DFT results

| compound | symmetry | system | theory | result |
|---|---|---|---|---|
| BaSrHf2O6 | R3m | - | PBEsol | lowest zone-center optical phonon frequency (negative if imaginary) -129.5 cm-1; ε_∞ (isotropic average) 4.578; directionally averaged long-wavelength refractive index 2.140; optical birefringence (extraordinary minus ordinary) 0.000 |
| CdHgSeTe | P3m1 | -1.5% axial strain along [0001] at fixed cross-section | PBEsol | lowest zone-center optical phonon frequency (negative if imaginary) 23.52 cm-1 |
| KTi₂CP | P4mm | ε_biax = -2.25% in the (110) plane, all other strains zero | MACE-MPA-0 (machine-learned potential) | lowest zone-center optical phonon frequency (negative if imaginary) 93.76 cm-1 |
| Pt-Fe-Ni compound PtFeNi₆ | Fm-3m | - | PET-OMat-S (machine-learned potential) | lowest zone-center optical phonon frequency (negative if imaginary) 106.7 cm-1 |
| Ga₂AlPAs₂ | I-4m2 | - | LDA | lowest zone-center optical phonon frequency (negative if imaginary) 80.13 cm-1 |
| CaHfO₂S | P4/mmm | under an applied pressure of 9 GPa | PBE | lowest zone-center optical phonon frequency (negative if imaginary) -230.6 cm-1 |
| zinc-blende gallium antimonide | F-43m | +2% biaxial strain parallel to (001) | SevenNet-0 (machine-learned potential) | lowest zone-center optical phonon frequency (negative if imaginary) 175.6 cm-1 |
| BiSb5Te6 | P3m1 | - | PET-OMAD-S+D3(BJ) (machine-learned potential) | lowest zone-center optical phonon frequency (negative if imaginary) 27.43 cm-1 |
| BiSb₃SeTe₅ | Cm | - | SevenNet-0+D3(BJ) (machine-learned potential) | lowest zone-center optical phonon frequency (negative if imaginary) 27.55 cm-1 |
| GeSSe | P3m1 | - | LDA | lowest zone-center optical phonon frequency (negative if imaginary) 146.6 cm-1 |
| In₂AsSb | P3m1 | - | WC | lowest zone-center optical phonon frequency (negative if imaginary) 31.81 cm-1 |
| Al₆N₂As₃Sb | P3m1 | - | PET-MAD-S 1.6 (machine-learned potential) | lowest zone-center optical phonon frequency (negative if imaginary) 44.77 cm-1 |